With PBE, we obtain for MgNi2In (Fm-3m, cubic) (in the MgAg2In lattice) a lowest optical phonon at the zone centre (negative if imaginary) of -49.50 cm⁻¹.
With PBE, we obtain for NaNdS2 (R-3m) (-1% biaxial strain in the (0001) plane) a lowest optical phonon at the zone centre (negative if imaginary) of 110.9 cm⁻¹.
Calculations on Sn3SiO8 (Cmmm, orthorhombic) (+2% [001] uniaxial strain) with PBE yield a lowest optical phonon at the zone centre (negative if imaginary) of 121.8 cm⁻¹.
With EAM (force field), we obtain for NiAg (R-3m, rhombohedral) a lowest optical phonon at the zone centre (negative if imaginary) of 94.11 cm⁻¹.
Calculations on HfSnO4 (P4/mmm) with r2SCAN yield a lowest optical phonon at the zone centre (negative if imaginary) of -347.6 cm⁻¹, a mean electronic relative permittivity of 4.986 and a long-wavelength refractive index (mean over directions) of 2.233.
Calculations on LiPbBi (F-43m) with MACE-MPA-0 (machine-learned potential) yield a lowest optical phonon at the zone centre (negative if imaginary) of 85.61 cm⁻¹.
Calculations on SnS2 (Fd-3m, cubic) (-1% [110] uniaxial strain) with r2SCAN yield a lowest optical phonon at the zone centre (negative if imaginary) of 62.69 cm⁻¹, a mean electronic relative permittivity of 6.395 and a long-wavelength refractive index (mean over directions) of 2.529. Experimentally, unstrained SnS2 (P-3m1) has an electronic permittivity of 5.7 (along c, infrared reflectivity) and a refractive index of 2.16 (at 589 nm, least principal value).
Calculations on Ti2CN (P4/mmm, tetragonal) (8 GPa) with GFN1-xTB (tight binding) yield a lowest optical phonon at the zone centre (negative if imaginary) of 234.8 cm⁻¹.
Calculations on CsCuO2 (Cmcm, orthorhombic) (biaxial ε_∥ = +0.75%, (001) plane) with PBEsol yield a lowest optical phonon at the zone centre (negative if imaginary) of 54.10 cm⁻¹.
Calculations on Pb2ZrNbO6 (P4/mmm, tetragonal) with MACE-MPA-0 (machine-learned potential) yield a lowest optical phonon at the zone centre (negative if imaginary) of -123.3 cm⁻¹.
Calculations on ZnO (P63/mmc, hexagonal) with PBE+D3(BJ) yield a lowest optical phonon at the zone centre (negative if imaginary) of 21.84 cm⁻¹.
Calculations on LiInTe2 (P3m1, trigonal) (biaxial ε_∥ = +1.5%, (0001) plane) with PBE yield a lowest optical phonon at the zone centre (negative if imaginary) of 32.73 cm⁻¹.
Calculations on LaYAl2O6 (P4/mmm, tetragonal) with SevenNet-0 (machine-learned potential) yield a lowest optical phonon at the zone centre (negative if imaginary) of -85.88 cm⁻¹.
Calculations on Si5C3 (P-43m, cubic) ((001)-plane biaxial strain: +3%, cell clamped out of plane) with PET-OMat-S (machine-learned potential) yield a lowest optical phonon at the zone centre (negative if imaginary) of 252.1 cm⁻¹.
Calculations on Fe2Pt3PdNi2 (Pmm2, orthorhombic) with MACE-MPA-0 (machine-learned potential) yield a lowest optical phonon at the zone centre (negative if imaginary) of 88.88 cm⁻¹.
Calculations on PtCu3Al (R3m, rhombohedral) with PET-OMat-S (machine-learned potential) yield a lowest optical phonon at the zone centre (negative if imaginary) of 59.81 cm⁻¹.
Calculations on HfWO5 (Pm, monoclinic) with PET-MAD-S 1.6 (machine-learned potential) yield a lowest optical phonon at the zone centre (negative if imaginary) of -136.9 cm⁻¹.
Calculations on LaScB2Te6 (R-3, rhombohedral) with MACE-MPA-0 (machine-learned potential) (remark: doubtful: it relaxed to a cell whose proportions differ from the given one's by over 8%) yield a lowest optical phonon at the zone centre (negative if imaginary) of 16.16 cm⁻¹.
Calculations on Cd4SSe3 (P3m1) with Stillinger-Weber (force field) yield a lowest optical phonon at the zone centre (negative if imaginary) of 51.66 cm⁻¹.
With SevenNet-0 (machine-learned potential), we obtain for MgSiO3 (Imm2, orthorhombic) a lowest optical phonon at the zone centre (negative if imaginary) of 169.1 cm⁻¹.
With PBEsol, we obtain for CaTiO3 (P4mm, tetragonal) (in the SrTiO3 lattice) a lowest optical phonon at the zone centre (negative if imaginary) of 60.74 cm⁻¹, a mean electronic relative permittivity of 5.692, a long-wavelength refractive index (mean over directions) of 2.386 and a birefringence (extraordinary less ordinary index) of -0.085. Experiment gives unstrained CaTiO3 (Pnma) an electronic permittivity of 6 (from n squared). Experiment gives unstrained CaTiO3 (perovskite, Pnma) a size of the birefringence of 0.017 (at 589 nm). Experiment gives unstrained CaTiO3 (perovskite, optically isometric) a refractive index of 2.38 (at 589 nm, stabilised by a few per cent calcium aluminate in solid solution).
With PBE, we obtain for KPb2PCl2 (P-6m2) (at 8 GPa) a lowest optical phonon at the zone centre (negative if imaginary) of 55.45 cm⁻¹.
Calculations on hexagonal Na3Sb with PBEsol yield a lowest optical phonon at the zone centre (negative if imaginary) of 46.04 cm⁻¹.
With PBE, we obtain for ZnSiN2 (P3m1, trigonal) (biaxial ε_∥ = +1.5%, (0001) plane) a lowest optical phonon at the zone centre (negative if imaginary) of 166.0 cm⁻¹.